Calculations on an O atom (bonded to 3 In and 1 Zn; 2.82 Å from the defect) at an O vacancy (charge 0; the missing O was bonded to 2 In, 1 Ga and 1 Zn; nearest metals Ga at 1.3 Å, In at 2.0 Å, In at 2.4 Å, Zn at 2.5 Å and In at 3.5 Å) in amorphous mixed oxide of indium, gallium and zinc in the atomic proportions 4:1:1 with r2SCAN meta-GGA (remark: not checked against measurements; a learned potential made the glass; with the core hole its sign may differ) yield an O 1s binding energy shift in the initial-state approximation, relative to the O mean in the pristine film of -0.12 eV and a change in the atom's initial-state O 1s binding energy on introducing the defect of 0.00 eV.
With rev-vdW-DF2, we obtain for adsorbed SiH₂OC(CH₃)(CHC(CH₃)(O)) on Ir(211) (remark: a pose with a barely broken bond is lower; some starts fell apart, so it may be short-lived) a minimum adsorbate–surface O–Ir distance of 2.08 angstrom, a minimum adsorbate–surface C–Ir distance of 2.16 angstrom, a minimum adsorbate–surface Si–Ir distance of 2.34 angstrom, a longest C-C bond length in the adsorbate of 1.51 angstrom, a largest C-O bond length inside the adsorbate of 1.36 angstrom and an oxygen–silicon bond length in the adsorbate of 1.71 angstrom.
With LAK, we obtain for tantalum on hafnium's site in a stack of monoclinic HfO₂(001) sandwiched between TaC(001) electrodes (3.3 Å from the electrode's outer plane at interface 1, in the monoclinic HfO2, at a site bonded to 1 C + 5 O, 7.5×10¹³ per cm²) (remark: one site in one model; the defect moves or rebonds away from this site; includes another atom's leaving its site; includes a wider rearrangement of the stack; not checked against measurements) a formation energy at the electrode's Fermi level (against bcc Ta and hcp Hf) of 0.96 eV.
Calculations on an O atom (bonded to 2 In and 2 Zn at 2.01 to 2.37 Å) in amorphous mixed oxide of indium, gallium and zinc in the atomic proportions 1:1:2 (pristine, quenched model 2) with HSE06 on r2SCAN geometries (remark: such values missed their lab check; a learned potential made the glass) yield a ¹⁷O NMR quadrupolar coupling parameter C_Q of -2.83 MHz.
With optB88-vdW//rev-vdW-DF2, we obtain for the surface reaction BHN(C(CH₃)(NCH(CH₃)₂))(CH(CH₃)₂)(ads) → BN(C(CH₃)(NCH(CH₃)₂))(CH(CH₃)₂)(ads) + H(ads) on Co(0001) (remark: not checked against measurements) a reaction energy E_rxn, non-interacting separate adsorbates of -0.31 eV.
Calculations on S on N's site in rock-salt TiN (space group Fm-3m) with GGA-PBEsol (remark: not checked against measurements) yield an elastic dipole P, with Pij = P δij (positive for expansion of the host) of 19.8 eV.
Calculations on Nb(CH₃O)₂* → Nb(CH₃O)* + CH₃O* on Si-terminated NbSi₂(101̄2) with harmonic transition-state theory on optB88-vdW//rev-vdW-DF2 (remark: the same calculation in rev-vdW-DF2 missed its lab check on barriers; the saddle has no imaginary mode on a rigid slab) yield a log10(kf/s⁻¹) at 200 °C of 11.6, a log10(kf/s⁻¹) at 300 °C of 11.8, a log10(kf/s⁻¹) at 400 °C of 12.0 and a base-10 logarithm of the per-site reverse rate constant in s⁻¹ at 300 °C and unit coverages of 9.1.
Calculations on aqueous [CrF2(OH)(H2O)3] (octahedral, quartet) with ωB97M-V/SMD//B3LYP-D4 with 12 explicit outer waters yield a total IAO charge of the explicit outer hydration shell of 0.08 e.
With r2SCAN meta-GGA, we obtain for oxygen vacancy near the Al₂O₃/Al₀.₂₅Ga₀.₇₅N(0001) interface (1.1 Å into the amorphous Al2O3 from interface 1, the Ga face, (0001), of Al0.25Ga0.75N against Al2O3, at a site bonded to 2 Al + 1 Ga, Fermi level at the VBM of Al0.25Ga0.75N, against O2 molecules) (remark: one site in one model; a lower structure may be missing; not checked against measurements) a formation energy for a defect charge of +2 of 1.81 eV.
Calculations on an O atom (bonded to 1 In, 1 Ga and 1 Zn; 3.21 Å from the defect) at an O vacancy holding one H (charge -1; as H on metal; the missing O was bonded to 2 In and 1 Zn; nearest metals In at 2.0 Å, Zn at 2.3 Å, In at 2.5 Å, Ga at 2.8 Å and Ga at 3.4 Å) in amorphous In-Ga-Zn oxide (In:Ga:Zn = 3:2:1) with r2SCAN meta-GGA (remark: such values missed their lab check; a learned potential made the glass; it may ionize in a larger cell; metals trap two of the electrons, and in HSE06 such forms are almost never as stable as charge +1) yield a ¹⁷O NMR quadrupolar coupling parameter C_Q of -5.31 MHz and an asymmetry ηQ of the quadrupole coupling tensor of 0.77.
Calculations on a neutral Ru atom interacting with a neutral Tl atom in vacuum (lowest-lying state found, central collision (b = 0), energy in the centre-of-mass frame) with scalar-relativistic ωB97M-V (remark: not checked against measurements) yield a classical turning point at 300 eV of 0.991 angstrom, a classical turning point at 1000 eV of 0.747 angstrom and a classical turning point at 3000 eV of 0.548 angstrom.
Calculations on an O atom (bonded to 2 In and 1 Zn; 3.95 Å from the defect) at interstitial H (charge -1; as a hydroxyl; nearest metals Zn at 2.4 Å, Zn at 2.4 Å, Ga at 2.7 Å, In at 3.0 Å and Zn at 3.4 Å) in amorphous InGaZnO4 of low density (5.24 g/cm³) with LAK on r2SCAN geometries (remark: such values missed their lab check; a learned potential made the glass; metals trap two of the electrons, and in HSE06 such forms are almost never as stable as charge +1; includes a lasting rearrangement of the glass) yield a ¹⁷O NMR quadrupolar coupling parameter C_Q of 4.65 MHz.
Calculations on Al(CH₃)₃Br(ads) on Mo(111) with rev-vdW-DF2 (remark: some starts fell apart, so it may be short-lived) yield a net Bader charge of the adsorbate of -0.64 e, a ΔΦ (after minus before adsorption) at one adsorbate per 1.2 nm² of -0.03 eV and a maximum harmonic vibrational wavenumber of the adsorbate of 3024 cm^-1.
With ωB97M-V//ωB97X-D3(BJ), we obtain for gaseous AlH2Et (name: ethyldihydridoaluminium) a C 2p weight in the hole orbital created by vertical ionization of 56 %, a H 1s weight in the hole orbital created by vertical ionization of 27 %, an Al 3p weight in the hole orbital created by vertical ionization of 12 % and an RMS radius of the orbital vacated by vertical ionization of 1.8 angstrom.
With HSE06 on r2SCAN geometries, we obtain for an In atom (neighbours O at 2.05, 2.07, 2.10, 2.10 and 2.34 Å; nearest metal Ga at 3.12 Å; 5.44 Å from the defect) at an O vacancy (charge +1; the missing O was bonded to 3 In and 1 Zn; nearest metals Zn at 1.9 Å, In at 2.0 Å, In at 2.4 Å, In at 2.7 Å and Zn at 3.5 Å) in amorphous In-Ga-Zn oxide (In:Ga:Zn = 2:1:1) (remark: a learned potential made the glass; this form is never the stable one in HSE06) a spin-up minus spin-down s-electron count in the atomic PAW sphere of 0.002 electrons, an on-site p spin magnetisation within the PAW radius of 0.001 electrons and a local d spin magnetization in the PAW sphere of 0.000 electrons.
With optB88-vdW//r2SCAN+rVV10, we obtain for bis(ethylcyclopentadienyl)ruthenium adsorbed on amorphous HfO₂ with 6.7 OH/nm² (surface cell area 1.19 nm²) (remark: not checked against measurements; crowded by its periodic images; one patch of a glass that a learned potential made) a molecular ΔE_ads (negative for binding) of -1.54 eV.
Calculations on the gas-phase dissociative ionization e⁻ + MeNO2 → CH2NO2⁺ (rearranged) + H + 2 e⁻ (parent molecule: nitromethane) with B2GP-PLYP-D3(BJ)//ωB97X-D3(BJ) (remark: this method's mean absolute error is over its lab check's limit) yield a thermodynamic threshold (T = 0 K) of 13.51 eV.
With transition-state theory on optB88-vdW//r2SCAN+rVV10, we obtain for the reaction [C5H7O2]* + MoO2Cl2 → Cl* + [C5H7O2]MoO2Cl* at a full inhibitor layer of acetylacetone (enol) (bound by Hacac + OH* → C5H7O2* + H2O; 2.0 per nm²), less one molecule per cell, on amorphous TiO₂ with 4.1 OH/nm² (in-plane cell area 1.46 nm², pressure of the gas 10 Pa) (remark: not checked against measurements; one patch of a glass that a learned potential made; the product can fall back, so it assumes a further step that takes 1 s; with estimated vibrations) a log10 of the site-normalized net reaction rate in s⁻¹ at 250 °C, with competing channels neglected of -5.0, a log10 of the site-normalized net reaction rate in s⁻¹ at 400 °C, with competing channels neglected of -6.8 and a log10 of the site-normalized net reaction rate in s⁻¹ at 550 °C, with competing channels neglected of -8.0.
Calculations on an In atom (neighbours O at 2.11, 2.19, 2.21, 2.23, 2.25, 2.28 and 2.51 Å; nearest metal Ga at 3.02 Å; 3.18 Å from the defect) at interstitial H (charge 0; as H on metal; nearest metals In at 2.1 Å, Ga at 2.7 Å, In at 2.8 Å, In at 3.2 Å and Ga at 3.2 Å) in a-InGaO (In:Ga = 2:1) with HSE06 on r2SCAN geometries (remark: a learned potential made the glass; the structure isn't a minimum in HSE06; this form is never the stable one in HSE06) yield a spin-up minus spin-down s-electron count in the atomic PAW sphere of -0.001 electrons, an on-site p spin magnetisation within the PAW radius of -0.001 electrons and a local d spin magnetization in the PAW sphere of 0.000 electrons.
Calculations on a gain peak (mostly the Ge-H stretch of GeH bonded to three Ge) in the infrared difference spectrum (after less before, reacting groups only, field normal to the surface, 20 cm-1 line width) of the step Ge-H* + HfCl4 → Ge-HfCl3* + HCl on (2×1)-reconstructed Ge(100) surface with each dimer atom capped by a single H (1.3 nm² surface cell) with r2SCAN+rVV10 (remark: the product may have lower forms) yield a harmonic vibrational frequency of 2038 cm^-1.
With DFT-LDA, we obtain for Er-doped wurtzite GaN with Er on 4.17% of cation sites (0 GPa, one Ga₄₆Er₂N₄₈ quasirandom supercell, lowest of the unconstrained ferroelectric switching paths found, 48 formula units) (remark: not checked against measurements) a polarization switching barrier of 114.2 meV per formula unit.
With transition-state theory on r2SCAN+rVV10, we obtain for tricarbonyl(trimethylenemethane)ruthenium adsorbed on a full inhibitor layer of butanal (bound by butanal → C4H7O* + ½ H2; 4.0 per nm²), less one molecule per cell, on clean tungsten (110) surface (surface cell area 1.48 nm²) (remark: not checked against measurements; it binds more strongly between the inhibitors; with estimated vibrations) an Arrhenius activation energy for molecular desorption (250 °C) of 1.11 eV, a log10 A (s⁻¹), molecular desorption, 250 °C of 20.8, a log10 of the molecular desorption rate constant in s⁻¹ at 150 °C of 7.6, a log10 of the molecular desorption rate constant in s⁻¹ at 250 °C of 10.1 and a log10 of the molecular desorption rate constant in s⁻¹ at 350 °C of 11.8.
With PBEsol on r2SCAN geometries, we obtain for Si_Ti substitutional defect in amorphous Ti₄₇N₃₃O₂₀ (averaged over sites) (remark: not checked against measurements; a learned potential made the glass) a substitution energy relative to bulk Si and bulk Ti of 3.03 eV.
Calculations on a pair made of a fluorine interstitial defect and oxygen-site carbon in quartz (silica) (space group P3₂21, trigonal) (charge +1, atom: C with 1 F at 1.29 Å and 2 Si at 1.90 to 1.91 Å, part of the defect) with r2SCAN meta-GGA yield a C Bader charge q (ground state) of -0.19 e.
With DD-r2SCAN, we obtain for Be on Si's site in diamond cubic Si (space group Fd-3m) (in its lowest form at each charge) a double acceptor level (−/2−) above Ev of 0.43 eV, a pressure derivative of the (-1/-2) level position above the valence-band maximum of -5 meV/GPa and a pressure dependence of the (-1/-2) level depth below EC, d(EC − ET)/dP of -12 meV/GPa.
With HSE06 on r2SCAN geometries, we obtain for Be-doped InP (F-43m, 7.3×10²⁰ cm⁻³, 3.7% of In sites substituted) (periodic dopant array, charge state q = 0, cell fixed to the undoped r2SCAN+rVV10 lattice, no SOC) (remark: not checked against measurements) a dopant scattering strength for holes 0.28 eV from the band edge at scattering vector 0.62 Å⁻¹, as rms matrix element times cell volume of 5 eV Å³.
Calculations on H2 adsorbed on amorphous Al2O3 with 7.2 OH per nm², carrying the product of O-H* + Mo(NtBu)2(NMe2)2 → O-Mo(NtBu)2(NMe2)* + HNMe2 (2.22 nm² cell) with rev-vdW-DF2//r2SCAN+rVV10 (remark: not checked against measurements; one patch of a glass that a learned potential made; the precursor's own reaction is doubtful; the slab has a lower form) yield a molecular ΔE_ads (negative for binding) of -0.08 eV.
Calculations on Pca2₁ Hf₀.₅Zr₀.₅O₂ with 6.25% Sc on cation sites, compensated by vacancies on 1.56% of O sites (film orientation (001), biaxial strain +1%, one Hf₁₅Zr₁₅Sc₂O₆₃ SQS, switching path: uniform, via tetragonal) with GGA-PBEsol (remark: not checked against measurements) yield a ΔE(reversed − initial), same dopant site occupancy of 5.9 meV per formula unit and a spontaneous polarization Ps (half the switched charge along c) of 47.6 μC/cm².
Calculations on the asymmetric Σ75 grain boundary (3 4̄ 0)/(2 1̄1 10) (52.2°) of Cu (fcc) with N at the interface (lowest arrangement found, 4.17 solute atoms per nm²) with PBEsol + Landauer transport (remark: the same calculation in r2SCAN missed its lab check on pure metals' clean boundaries; the solute changed the boundary's structure) yield an impurity-induced excess boundary resistance (resistance × area) of 0.492 fΩ m², a RA product of 0.688 fΩ m², an electron reflection coefficient R (mean) of 44.6 % and a Landauer conductance per unit area of 0.6481 ×10¹⁵ S/m².
With r2SCAN+rVV10//rev-vdW-DF2, we obtain for O₂ dissociation (O₂* → 2 O*) on Rh(111) with 6.0 preadsorbed CO per nm² (supercell area of 1.01 nm²) (remark: the same calculation in rev-vdW-DF2 missed its lab check on clean surfaces' barriers; the slab's lower magnetic state isn't used) an intrinsic activation energy of the surface step, from the adsorbed reactant of 0.24 eV, a reverse activation energy relative to the separately adsorbed products of 2.67 eV and a change in transition-state energy from the clean surface, with both energies relative to the gas of 0.31 eV.
Calculations on a Si dangling bond (backed by two Si and one Ge, a model of the Pb1 centre) near the interface of SiO₂/Si₀.₇₅Ge₀.₂₅(001) strained to Si (distance from interface 1 into the Si₀.₇₅Ge₀.₂₅: 1.0 Å) with r2SCAN meta-GGA (remark: one site in one model; shallow levels aren't counted) yield a q(EF = E_VBM), Si₀.₇₅Ge₀.₂₅ of 0.00 e and a stable defect charge state at EF = EC of Si₀.₇₅Ge₀.₂₅ of -1 e.
Calculations on boron-site ruthenium in cubic boron arsenide with r2SCAN with HSE06 band edges yield a no-phonon line energy for hole trapping by the defect in charge state 0 of 1.00 eV.